DFT results

vdW-DF-cx run on CdHg4Se4Te(1 0 0) surface (I-4m2), 6.6 Å slab (remark: doubtful: it includes the strain energy of another functional's geometry) finished: surface energy γ = 0.3 J/m^2
PBEsol run on Ta2PtPd4(0 0 1) surface (C2/m), 12.6 Å slab finished: surface energy γ = 2.7 J/m^2
PBEsol run on CoNiCu4(11-20) surface (R-3m), 3.8 Å slab finished: surface energy γ = 1.4 J/m^2
mBEEF run on BaSn2Ge2(1 0 0) surface (I4/mmm), 7.4 Å slab (remark: doubtful: it includes the strain energy of another functional's geometry) finished: surface energy γ = 0.4 J/m^2
WC run on V4W3Cr(1 1 0) surface (P4/mmm), 6.4 Å slab (remark: doubtful: it includes the strain energy of another functional's geometry) finished: surface energy γ = 3.4 J/m^2
PET-OMat-S (machine-learned potential) run on Sr4Cu2Al3(0 1 0) surface (C2/m), 8.0 Å slab finished: surface energy γ = 0.6 J/m^2
r2SCAN+rVV10 run on Ba2Au(1 0 0) surface (I4/mcm), 7.8 Å slab finished: surface energy γ = 0.3 J/m^2
SG4 run on ordered Cs0.2Rb0.8I(11-20) surface (R-3m), 10.4 Å slab (remark: doubtful: it includes the strain energy of another functional's geometry) finished: surface energy γ = 0.1 J/m^2
PBEsol run on TiCu4(1 0 0) surface (Pnma), 4.5 Å slab finished: surface energy γ = 1.8 J/m^2
PBEsol run on europium(II) iodide(0 0 1) surface (Pnma), 8.2 Å slab finished: surface energy γ = 0.5 J/m^2
LDA run on CdHgSSe(11-20) surface (P3m1), 8.5 Å slab finished: surface energy γ = 0.4 J/m^2
AM05 run on Mg4Rh2SnGe(11-20) surface (P-6m2), 11.0 Å slab (remark: doubtful: it includes the strain energy of another functional's geometry) finished: surface energy γ = 1.2 J/m^2
r2SCAN run on TiCo6Sn6(10-11) surface (P6/mmm), 12.0 Å slab (remark: doubtful) finished: surface energy γ = 1.0 J/m^2
HSE03 run on CaCu4Zn4(1 0 0) surface (I4/m), 8.2 Å slab (remark: doubtful: it includes the strain energy of another functional's geometry) finished: surface energy γ = 0.6 J/m^2
HSE06 run on neptunium dioxide(1 1 0) surface (Fm-3m), 3.8 Å slab (remark: doubtful: it includes the strain energy of another functional's geometry) finished: surface energy γ = 1.1 J/m^2
HSE06 run on WMoIrAg (Pmma), (100) surface, 8.9 Å film (remark: doubtful: it includes the strain energy of another functional's geometry) finished: surface energy γ = 2.2 J/m^2
r2SCAN run on MnRhNiAl(1 1 0) surface (F-43m), 6.2 Å slab (remark: doubtful: it includes the strain energy of another functional's geometry) finished: surface energy γ = 2.0 J/m^2
PBEsol run on Zr3NbN4(11-20) surface (R-3m), 8.0 Å slab finished: surface energy γ = 2.8 J/m^2
r2SCAN run on HgZn2O3(0 1 0) surface (Fdd2), 5.1 Å slab finished: surface energy γ = 0.6 J/m^2
PET-OMat-S (machine-learned potential) run on CoPt2Ni3(11-20) surface (P3m1), 7.9 Å slab finished: surface energy γ = 2.2 J/m^2
r2SCAN run on Co2PdNi3(0 1 0) surface (C2/m), 11.4 Å slab finished: surface energy γ = 2.4 J/m^2
PBEsol run on MoRu6 (C2/m), (100) surface, 8.4 Å film finished: surface energy γ = 3.4 J/m^2
LDA (VWN) run on FePd2Cu(1 0 0) surface (I4/mmm), 9.7 Å slab (remark: doubtful: it includes the strain energy of another functional's geometry) finished: surface energy γ = 2.3 J/m^2
HSEsol run on YNiAl3(0 0 1) surface (Pnma), 21.1 Å slab (remark: doubtful: it includes the strain energy of another functional's geometry) finished: surface energy γ = 1.9 J/m^2
MS-PBEl run on Ti6C2N(1 0 1) surface (P42/mnm), 8.7 Å slab (remark: doubtful: it includes the strain energy of another functional's geometry) finished: surface energy γ = 2.9 J/m^2
r2SCAN+rVV10 run on TaCo2B4(0 0 1) surface (Immm), 12.4 Å slab finished: surface energy γ = 3.1 J/m^2
PBEsol run on Ba2SrGe6(1 0 0) surface (Immm), 9.3 Å slab finished: surface energy γ = 0.7 J/m^2
r2SCAN run on CuSnSbSe3(0 1 0) surface (P21/m), 4.0 Å slab (remark: doubtful: it includes the strain energy of another functional's geometry) finished: surface energy γ = 0.2 J/m^2
PBEsol run on Ba4Au3(10-11) surface (R-3m), 9.4 Å slab finished: surface energy γ = 0.5 J/m^2
SG4 run on Ti8Ta6Al (R-3), (0001) surface, 11.2 Å film (remark: doubtful: it includes the strain energy of another functional's geometry) finished: surface energy γ = 2.2 J/m^2
r2SCAN run on SrAgIn (P-62m), (10-10) surface, 13.5 Å film finished: surface energy γ = 0.7 J/m^2
r2SCAN run on La2Fe2Al2C(0 1 0) surface (C2/m), 4.2 Å slab finished: surface energy γ = 1.5 J/m^2